Computed values

rhombohedral CrRbSe2 [No. 166], AFM ↑↓↑↓ / AM05 / largest local spin magnetic moment μ_spin: 2.828 μB / total energy with respect to the solution started from parallel spins: 78.19 meV per Cr atom
orthorhombic In2O3 [No. 36] / DD-PBE0 / computed E_gap: 3.78 eV; vs experiment: In2O3 (bixbyite, Ia-3): optical gap 3.71 eV